{"formula": "SbGaSe2Te", "sg": "Cm", "case": "freestanding sheet, layer count 1", "xc": "rev-vdW-DF2", "remark": "doubtful", "E_vac − EF [eV]": 5.29}
{"formula": "HfNbSe4", "sg": "P2/m", "case": "sheet, 2 layers", "xc": "optB86b-vdW", "E_vac − EF [eV]": 5.18}
{"formula": "NiCu(100) slab", "sg": "C2/m", "case": "d_slab = 13.6 Å", "xc": "PBEsol", "E_vac − EF [eV]": 4.55}
{"formula": "BaMg2Pb2", "sg": "P4/nmm", "case": "(100) surface, 9.9 Å film", "xc": "PBE", "E_vac − EF [eV]": 3.47}
{"formula": "Zn", "case": "(10-10) film, about 11 Å thick, with In for the outermost Zn", "xc": "PBEsol", "E_vac − EF [eV]": 3.71}
{"formula": "TaC (tantalum(IV) carbide)", "case": "(001)-oriented film, thickness ~13 Å, Nb replacing the outermost Ta atoms", "xc": "PBE", "E_vac − EF [eV]": 3.59}
{"formula": "MnCoNi2", "sg": "Pmmm", "case": "(110) surface, 6.2 Å film", "xc": "PBE", "E_vac − EF [eV]": 4.72}
{"formula": "HfNb3N4(100) slab", "sg": "Imm2", "case": "d_slab = 4.5 Å", "xc": "r2SCAN", "E_vac − EF [eV]": 3.96}
{"formula": "AlB2-type tantalum diboride(11-20) slab", "sg": "P6/mmm", "case": "d_slab = 7.7 Å", "xc": "rSCAN", "E_vac − EF [eV]": 4.80, "observed": "TaB2 (P6/mmm): work function 4.09 eV (298 K)"}
{"formula": "YPtBi (yttrium platinum bismuth)", "sg": "F-43m", "case": "(110) surface, d_slab = 9.5 Å", "xc": "r2SCAN", "E_vac − EF [eV]": 3.60}
{"formula": "ZrTiN2(110) slab", "sg": "P4/mmm", "case": "d_slab = 4.4 Å", "xc": "PBEsol", "E_vac − EF [eV]": 2.53}
{"formula": "NiAs (nickel monoarsenide)", "case": "(11-20)-oriented film, thickness ~7 Å, Mn replacing the outermost Ni atoms", "xc": "PBE", "E_vac − EF [eV]": 4.74}
{"formula": "LuHf2Zr(11-20) slab", "sg": "P-6m2", "case": "d_slab = 8.1 Å", "xc": "PBEsol", "E_vac − EF [eV]": 3.16}
{"formula": "FeAl", "sg": "Pm-3m", "case": "(110) surface, 6.0 Å film", "xc": "LDA", "E_vac − EF [eV]": 5.02}
{"formula": "TaAl(10-10) slab", "sg": "R-3m", "case": "d_slab = 4.2 Å", "xc": "PBE", "E_vac − EF [eV]": 4.04}
{"formula": "TaNbCN(11-20) slab", "sg": "R-3m", "case": "d_slab = 4.7 Å", "xc": "r2SCAN", "E_vac − EF [eV]": 4.06}